Calculations on an O vacancy with added 2 H near the interface of Al2O3 on GaN(0001) (1.1 Å into the amorphous Al2O3 from interface 1, the Ga face, (0001), of GaN against Al2O3) with HSE06 (remark: one site in one model; includes a wider rearrangement of the stack; a lower structure may be missing; the passivant doesn't stay bonded at the defect; not checked against measurements) yield a binding energy of 2 H atoms with respect to free atoms, positive for bound, Fermi level at the GaN valence-band edge of 6.68 eV.
With r2SCAN, we obtain for an O vacancy with added 2 H near the interface of SiO2 on the polar faces of 4H-SiC (depth 5.0 Å in a-SiO₂ from interface 1, on Si-face 4H-SiC (0001)) (remark: one site in one model; the passivant doesn't stay bonded at the defect; not checked against measurements) a binding energy of 2 H relative to free atoms (positive = bound), in charge state +2 before and after of 5.96 eV and a binding energy of 2 H relative to free atoms (positive = bound), in charge state +1 before and after of 4.52 eV.
Calculations on oxygen vacancy with 2 incorporated hydrogen atoms near the interface of amorphous HfO₂ on amorphous SiO₂ (1.5 Å deep in a-SiO₂, measured from interface 1) with HISS (remark: one site in one model; includes a wider rearrangement of the stack; not checked against measurements) yield a binding energy of 2 H relative to free atoms (positive = bound), in charge state 0 before and after of 5.73 eV and a passivation energy gain relative to 2 free H atoms (positive = bound), for the Fermi level at E_C in a-HfO₂ of 4.98 eV.
Calculations on oxygen vacancy with 2 incorporated hydrogen atoms near the interface of amorphous ZrO₂ on amorphous Al₂O₃ (0.1 Å deep in a-Al₂O₃, measured from interface 1) with HSE06 (remark: one site in one model; the defect moves or rebonds away from this site; a lower structure may be missing; the passivant doesn't stay bonded at the defect; its depth differs with its charge; not checked against measurements) yield a −ΔE for the capture of 2 free H atoms, E_F at the VBM of a-ZrO₂ of 10.08 eV and a binding energy against dissociation into 2 free H atoms (positive = bound), at E_F = E_V + E_g/2 of amorphous ZrO₂ of 5.01 eV.